formula, space group, system, theory, remark, mean magnitude of the group velocity on the Fermi surface [10⁵ m/s]
Ti2GeSi, P4/mmm, at 8 GPa, PBEsol, doubtful, 3.818